Simulation summary

According to CCSD(T) with measured sublimation enthalpies and rev-vdW-DF2's formation energy of the solid, the reaction MoI4(g) + 6 SiH2I2(g) → MoSi2(s) + 4 SiI4(g) + 6 H2(g) has a ΔH_298K for the reaction of -4.39 eV.
At the CCSD(T) with measured sublimation enthalpies and rev-vdW-DF2's formation energy of the solid level, the reaction [AlH(CH3)2]3(g) + RuO4(g) → RuAl(s) + 2 Al(CH3)3(g) + 5/4 O2(g) + 3/2 H2O(g) shows a ΔH_298K for the reaction of -1.66 eV.
According to ωB97M-V with measured sublimation enthalpies, the reaction MoOCl3(g) + NH3(g) → Mo(s) + 1/2 N2(g) + 1/2 O2(g) + 3 HCl(g) (remark: this method missed its lab check) has a ΔH_298K for the reaction of 2.14 eV.
At the CCSD(T) with measured sublimation enthalpies level, the reaction RhH(PF3)4(g) → Rh(s) + 4 PF3(g) + 1/2 H2(g) shows a ΔH_298K for the reaction of 1.89 eV.
According to ωB97M-V with measured sublimation enthalpies and rev-vdW-DF2's formation energy of the solid, the reaction 15/4 [AlH(CH3)2]2(g) + TiI4(g) → Al3Ti(s) + 4 Al(CH3)2I(g) + 1/2 AlH2(CH3)(g) + 13/2 CH4(g) (remark: this method missed its lab check) has a ΔH_298K for the reaction of -3.73 eV.
According to CCSD(T) with measured sublimation enthalpies and rev-vdW-DF2's formation energy of the solid, the reaction NbCp(CO)4(g) + Si2H6(g) → NbSi2(s) + 5/3 CH3CCH(g) + 4 CO(g) + 13/6 H2(g) has a ΔH_298K for the reaction of 1.84 eV.
According to CCSD(T) with measured sublimation enthalpies, the reaction Ru(Me-amd)2(CO)2(g) + 8 O3(g) → Ru(s) + 4 CO2(g) + 4 HCN(g) + 2 CO(g) + 7 H2(g) + 8 O2(g) (Me-amd: N,N'-dimethylacetamidinate) has a ΔH_298K for the reaction of -22.38 eV.
At the ωB97M-V with measured sublimation enthalpies and rev-vdW-DF2's formation energy of the solid level, the reaction W((CH3)3CN)2(N(CH3)2)2(g) + 2 SiH3CH3(g) → WSi2(s) + 2 CH3C(CH2)CH3(g) + 2 CH3NCH2(g) + 2 HCN(g) + 7 H2(g) (remark: this method missed its lab check) shows a ΔH_298K for the reaction of 5.64 eV.
According to ωB97M(2) with measured sublimation enthalpies and rev-vdW-DF2's formation energy of the solid, the reaction Ir(acac)(CO)2(g) + [Al(N(CH3)2)3]2(g) → IrAl(s) + Al(N(CH3)2)2(acac)(g) + 2 HN(CH3)2(g) + 2 CH3NCH2(g) + 2 CO(g) (acac: acetylacetonate) (remark: the same calculation in ωB97M-V missed its lab check) has a ΔH_298K for the reaction of 2.92 eV.
At the CCSD(T) with measured sublimation enthalpies and rev-vdW-DF2's formation energy of the solid level, the reaction Ni(acac)2(g) + 2 SiH3Cl(g) → NiSi2(s) + 2 CH3C(O)CHCCH2(g) + H2(g) + 2 HCl(g) + 2 H2O(g) (acac: acetylacetonate) shows a ΔH_298K for the reaction of 3.10 eV.
According to ωB97M-V with measured sublimation enthalpies and rev-vdW-DF2's formation energy of the solid, the reaction 3/2 [RhCl(CO)2]2(g) + 11/2 SiH3N(CH3)2(g) → Rh3Si4(s) + 11/2 CH3NCH2(g) + 3/2 SiCl2(g) + 6 CO(g) + 11 H2(g) (remark: this method missed its lab check) has a ΔH_298K for the reaction of 3.72 eV.
According to ωB97M-V with measured sublimation enthalpies, the reaction IrCp(CO)2(g) + 5 HCOOH(g) → Ir(s) + 12 CO(g) + 15/2 H2(g) (remark: this method missed its lab check) has a ΔH_298K for the reaction of 7.99 eV.
At the ωB97M-V with measured sublimation enthalpies and rev-vdW-DF2's formation energy of the solid level, the reaction 6 AlH3(N(CH3)3)(g) + 4 Ti(CH3)Cl3(g) → TiAl2(s) + 3 TiCl4(g) + 4 AlH2(CH3)(g) + 6 N(CH3)3(g) + 5 H2(g) (remark: this method missed its lab check) shows a ΔH_298K for the reaction of 2.63 eV.
At the ωB97M-V with measured sublimation enthalpies and rev-vdW-DF2's formation energy of the solid level, the reaction 3 Ir(C2H4)2Cp(g) + 5 SiH3N(CH3)2(g) → Ir3Si5(s) + 3 CpH(g) + 17/2 C2H4(g) + 5 HCN(g) + 27/2 H2(g) (remark: this method missed its lab check) shows a ΔH_298K for the reaction of 6.40 eV.
According to ωB97M-V with measured sublimation enthalpies and rev-vdW-DF2's formation energy of the solid, the reaction 2 Co(iPr-amd)2(g) + 9 Al(N(CH3)2)3(g) → Co2Al9(s) + 17 CH3CHCH2(g) + 35 HCN(g) + 93/2 H2(g) (iPr-amd: N,N'-diisopropylacetamidinate) (remark: this method missed its lab check) has a ΔH_298K for the reaction of 69.93 eV.
According to CCSD(T) with measured sublimation enthalpies and rev-vdW-DF2's formation energy of the solid, the reaction 3 MoBr4(g) + SiCl4(g) + 8 H2(g) → Mo3Si(s) + 12 HBr(g) + 4 HCl(g) has a ΔH_298K for the reaction of 1.11 eV.
At the ωB97M-V with measured sublimation enthalpies and rev-vdW-DF2's formation energy of the solid level, the reaction RhCp(CO)2(g) + 3/2 SiH2Cl2(g) → RhSi(s) + CpH(g) + 1/2 SiCl2(g) + 2 CO(g) + 2 HCl(g) (remark: this method missed its lab check) shows a ΔH_298K for the reaction of 0.84 eV.
At the ωB97M(2) with measured sublimation enthalpies and rev-vdW-DF2's formation energy of the solid level, the reaction Rh(acac)3(g) + AlI3(g) + 12 H2(g) → RhAl(s) + 15/2 C2H4(g) + 6 H2O(g) + 3 HI(g) (acac: acetylacetonate) (remark: the same calculation in ωB97M-V missed its lab check) shows a ΔH_298K for the reaction of 1.36 eV.
At the ωB97M-V with measured sublimation enthalpies and rev-vdW-DF2's formation energy of the solid level, the reaction Ru(Me-amd)2(CO)2(g) + 6 AlH3(N(CH3)3)(g) → RuAl6(s) + 6 N(CH3)3(g) + 2 CH3CHNCH3(g) + CH3NCH2(g) + 2 CO(g) + 7 H2(g) + NH3(g) (Me-amd: N,N'-dimethylacetamidinate) (remark: this method missed its lab check) shows a ΔH_298K for the reaction of -0.14 eV.
According to ωB97M-V with measured sublimation enthalpies and rev-vdW-DF2's formation energy of the solid, the reaction 1/2 Co2(CO)8(g) + 2 SiH3CH3(g) → CoSi2(s) + 4 CO(g) + 2 H2(g) + 2 CH4(g) (remark: this method missed its lab check) has a ΔH_298K for the reaction of -1.73 eV.
According to ωB97M(2) with measured sublimation enthalpies and rev-vdW-DF2's formation energy of the solid, the reaction 2 NiCp2(g) + Si2H6(g) → Ni2Si(s) + cyclo[CH(SiH3)CHCHCHCH](g) + 3 CpH(g) (remark: the same calculation in ωB97M-V missed its lab check) has a ΔH_298K for the reaction of -1.70 eV.
According to ωB97M(2) with measured sublimation enthalpies and rev-vdW-DF2's formation energy of the solid, the reaction Ta(N(CH3)2)5(g) + 2 SiH3CH3(g) → TaSi2(s) + 5 HCN(g) + 9/2 H2(g) + 7 CH4(g) (remark: the same calculation in ωB97M-V missed its lab check) has a ΔH_298K for the reaction of 3.31 eV.
At the ωB97M(2) with measured sublimation enthalpies and rev-vdW-DF2's formation energy of the solid level, the reaction CoH(PF3)4(g) + SiH4(g) → CoSi(s) + 4 PF3(g) + 5/2 H2(g) (remark: the same calculation in ωB97M-V missed its lab check) shows a ΔH_298K for the reaction of 2.68 eV.
At the ωB97M(2) with measured sublimation enthalpies and rev-vdW-DF2's formation energy of the solid level, the reaction 2 RuCp2(g) + 3 SiHCl3(g) + 13 H2(g) → Ru2Si3(s) + 10 C2H4(g) + 9 HCl(g) (remark: the same calculation in ωB97M-V missed its lab check) shows a ΔH_298K for the reaction of 5.18 eV.
At the CCSD(T) with measured sublimation enthalpies level, the reaction 5 Al(C2H5)3(g) + TaF5(g) → Ta(s) + 5 Al(C2H5)2F(g) + 5/2 C2H4(g) + 5/2 C2H6(g) shows a ΔH_298K for the reaction of -1.90 eV.
According to ωB97M-V with measured sublimation enthalpies and rev-vdW-DF2's formation energy of the solid, the net ALD reaction TiF4(g) + 2 Si2H6(g) → TiSi2(s) + 6 H2(g) + 2 SiF2(g) (remark: this method missed its lab check) has a ΔH_298K for the reaction of 0.10 eV.
According to ωB97M-V with measured sublimation enthalpies and rev-vdW-DF2's formation energy of the solid, the reaction Ta((CH3)3CN)(N(CH3)2)3(g) + 3 Al(CH3)3(g) → Al3Ta(s) + CH3C(CH2)CH3(g) + 3 CH3NCH2(g) + 4 C2H4(g) + HCN(g) + 7 H2(g) (remark: this method missed its lab check) has a ΔH_298K for the reaction of 9.44 eV.